Computed values

## α-cristobalite SiO2(101) with 4.9 single silanols per nm², band of the Si-O stretch of OH bonded to Hf and Si (mixed with the torsion of OH bonded to Si; 2 modes per cell) at the reacting site before the step Hf-O-H* + ZnEt2 → Hf-O-ZnEt* + C2H6 (earlier: HfCl4 binds at O-H and loses Cl as HCl, then H2O replaces the grafted group's Cl with OH, releasing HCl (three times)), 1.6 nm² cell
rev-vdW-DF2 results
remark: not checked against measurements
infrared intensity (per cell, field normal to the surface): 27 km/mol

## extra hydrogen atom in an interstitial position near the SiO2/SiC(1-100) boundary (4H polytype), site in a-SiO2 at 5.6 Å from interface no. 2, coordinated by 1 O in the +1 state and by 1 O in the -1 state
HSE06 results
remark: one site in one model; includes a wider rearrangement of the stack; its rebonding leaves an atom further out short of a bond; involves a charge that breaks a bond of the interface's own; the H stays a proton, with its electrons on the stack's own atoms; not converged with the cell's size; its depth differs with its charge; this method missed its lab check
effective correlation energy U (charge 0): -3.12 eV

## amorphous InGaZnO4 (cooled at 3 K/ps), In atom (bonded to 5 O; to 6 O without the defect; 3.98 Å from the defect) at an O vacancy with one H 4.4 Å away (charge +1; as H on metal; the missing O was bonded to 2 Ga and 1 Zn; the metals nearest to the vacant site are Ga at 1.8 Å, Ga at 2.0 Å, Zn at 2.7 Å, Zn at 2.9 Å and Zn at 3.2 Å)
LAK on r2SCAN geometries results
remark: such values missed their lab check, which had only other elements; a learned potential made the glass
quadrupole coupling C_Q of ¹¹⁵In: -409 MHz

## MoSi2 (I4/mmm), Ir migration by the vacancy mechanism, starting from Ir on Si's site and a vacancy of Si, whose lowest pair has Ir moved to Mo's site
r2SCAN results
remark: not checked against measurements; may not be converged with the cell's size; the host rearranges differently round the pair and the lone vacancy
solute-vacancy binding energy (positive if they attract): 1.46 eV

## SnF4 (bulk) (I4/mmm), etch reaction SnF4(s) + 3 H(Me2amd)(g) → SnF(Me2amd)3(g) + 3 HF(g) (Me2amd = N,N'-dimethylacetamidinate)
rev-vdW-DF2//r2SCAN+rVV10 results
remark: only r2SCAN+rVV10 has a lab check's verdict
overall reaction energy per atom removed: 1.44 eV

## Ru (ruthenium) (P6_3/mmc), Ga randomly substituted for Ru, concentration of 12.0 per 100 host sites, no thermal vibrations, isotropic average
LDA + Kubo-Greenwood on PBEsol geometries results
residual resistivity: 72.7 μΩ cm
residual resistivity per defect concentration: 6.1 μΩ cm per % of sites

## defect complex of an oxygen vacancy and an added nitrogen atom near the a-SiO2/a-InGaZnO4 heterointerface, a-InGaZnO4 side of interface 2, d = 2.2 Å
HISS results
remark: one site in one model; the defect moves or rebonds away from this site; an unsure charge correction; a lower structure may be missing; the passivant doesn't stay bonded at the defect; includes a wider rearrangement of the stack; not checked against measurements
binding energy (positive if bound) relative to a free N atom (Fermi level at the VBM of amorphous InGaZnO4): 9.34 eV
binding energy (positive if bound) relative to a free N atom (Fermi level at mid-gap of amorphous InGaZnO4): 4.01 eV

## gaseous CoCl2(OH), name: dichloro(hydroxo)cobalt
G0W0@ωB97X-D3(BJ)//ωB97X-D3(BJ) results
remark: not checked against measurements
binding energy of occupied level 19 (counted from the highest, with levels of like energy grouped): 16.8 eV
binding energy of occupied level 20 (counted from the highest, with levels of like energy grouped): 17.6 eV
binding energy of occupied level 21 (counted from the highest, with levels of like energy grouped): 18.5 eV
binding energy of occupied level 22 (counted from the highest, with levels of like energy grouped): 25.0 eV
binding energy of occupied level 23 (counted from the highest, with levels of like energy grouped): 25.4 eV
binding energy of occupied level 24 (counted from the highest, with levels of like energy grouped): 30.8 eV

## Ti(CH3NCH2)(N(CH3)2)Cl2 adsorbed on Si/Ti-terminated Ti5Si3(0001)
rev-vdW-DF2 results
remark: the program warned about an electronic state; some starts fell apart, so it may be short-lived
net Bader charge on the adsorbate: -1.10 e
work function change on adsorption (one adsorbate per 1.44 nm²): 0.04 eV
highest harmonic wavenumber of the adsorbate: 3016 cm-1

## Bi substituting for Ru in amorphous Ru50Ti50, mean across local environments, one per site
r2SCAN results
remark: not checked against measurements; a learned potential made the glass
substitution energy (against bulk Bi and bulk Ru): 1.46 eV

## diamond cubic Si (Fd-3m), As on Si's site next to S on Si's site, in its lowest form at each charge
HSE06 results
lowest principal value of the elastic dipole (positive if it expands the crystal) (charge +1, Fermi level at the valence band top): -3.5 eV
middle principal value of the elastic dipole (positive if it expands the crystal) (charge +1, Fermi level at the valence band top): -3.5 eV
highest principal value of the elastic dipole (positive if it expands the crystal) (charge +1, Fermi level at the valence band top): 13.3 eV

## reaction Hf(CH3O)(MeCp)2(CH3)(NH3)* → Hf(CH3O)(MeCp)2(CH3)* + NH3* on Hf/N-terminated HfN(100)
harmonic transition-state theory on RPBE//rev-vdW-DF2 results
remark: the barrier may be far too high, as the path may not begin at the reactant's lowest pose; only an estimate, as no saddle converged
log10 of the forward rate constant in s⁻¹ (200 °C): 6.6
log10 of the forward rate constant in s⁻¹ (300 °C): 7.8
log10 of the forward rate constant in s⁻¹ (400 °C): 8.7
log10 of the backward rate constant in s⁻¹ (300 °C, per site at unit coverages): 0.2